{"compound": "the gas-phase ligand exchange TaH(CH3O)4 + SiH4 → TaH2(CH3O)3 + SiH3OCH3", "method": "r2SCAN-D4//ωB97X-D3(BJ)", "remark": "not checked against measurements", "ΔH_rxn at 298 K [kJ/mol]": 70.8}
{"compound": "gas-phase reaction Ta(CH3)Cl2F2 + HF → TaCl2F3 + CH4", "method": "PW6B95-D3(BJ)//ωB97X-D3(BJ)", "remark": "the same calculation in ωB97M-V missed its lab check on transition metals' reaction enthalpies", "ΔH_rxn at 298 K [kJ/mol]": -162.5}
{"compound": "Rh(CH2CHCH2)(CO) + HBr → RhH(CH2CHCH2)Br(CO) (gas phase, oxidative addition)", "method": "PW6B95-D3(BJ)//ωB97X-D3(BJ)", "remark": "the same calculation in ωB97M-V missed its lab check on transition metals' reaction enthalpies", "ΔH_rxn at 298 K [kJ/mol]": -117.7}
{"compound": "gas-phase reaction Ru(C2H5)Cp(CO)2 + Si(NH2)(OSiH3)3 → Ru(NH2)Cp(CO)2 + Si(OSiH3)3(CH2CH3)", "system": "second reactant: a molecular model of an amino group on oxide; surface modeled: silicon oxynitride", "method": "PBE0-D3(BJ)//ωB97X-D3(BJ)", "remark": "not checked against measurements", "ΔH_rxn at 298 K [kJ/mol]": 88.8}
{"compound": "gas-phase reaction between Ta(CH3O)5 and atomic H yielding Ta(CH3O)4(HCHO) and H2 by abstraction", "method": "PBE0-D3(BJ)//ωB97X-D3(BJ)", "remark": "the same calculation in ωB97M-V missed its lab check on transition metals' reaction enthalpies", "ΔH_rxn at 298 K [kJ/mol]": -39.8}
{"compound": "gas-phase ligand-exchange reaction GaH(C2H5)2 + BH3 → GaH2(C2H5) + BH2CH2CH3", "method": "PW6B95-D3(BJ)//ωB97X-D3(BJ)", "remark": "not checked against measurements", "ΔH_rxn at 298 K [kJ/mol]": -31.1}
{"compound": "gas-phase reaction TiI4 + HBr → TiBrI3 + HI", "method": "PBE0-D3(BJ)//ωB97X-D3(BJ)", "remark": "the same calculation in ωB97M-V missed its lab check on transition metals' reaction enthalpies", "ΔH_rxn at 298 K [kJ/mol]": -8.4}
{"compound": "gas-phase reaction MoOCl4 + Si(OCH3)(OSiH3)3 → Mo(OSi(OSiH3)3)(CH3O)Cl4", "system": "second reactant: a molecular model of a methoxy group; surface modeled: silica", "method": "PBE0-D3(BJ)//ωB97X-D3(BJ)", "remark": "not checked against measurements", "ΔH_rxn at 298 K [kJ/mol]": -29.9}